Simulation summary

The reaction Ge-H* + BCl3 → Ge-Cl* + BHCl2 (ligand's swap with surface hydrogen) on Ge(100)-(2×1)-H with singly H-terminated dimer atoms (1.28 nm² cell) was studied in r2SCAN+rVV10, where its Ge-Cl distance at the transition state (a bond that the reaction forms) equals 2.80 Å, its B-H distance at the transition state (a bond that the reaction forms) equals 1.26 Å, its Ge-H distance at the transition state (a bond that the reaction breaks) equals 1.87 Å, its B-Cl distance at the transition state (a bond that the reaction breaks) equals 1.89 Å and its lower bound on the transition state's imaginary frequency equals 141 cm-1.